We ran DFT-r2SCAN on PtCs4O4 [C2/m] and found that its cell length a is 10.29 Å, its cell length b is 6.713 Å, its unit-cell edge length c is 6.677 Å, its density is 5.974 g/cm^3, its average nearest-neighbor distance is 2.392 Å and its β (conventional cell) is 107.6 degrees.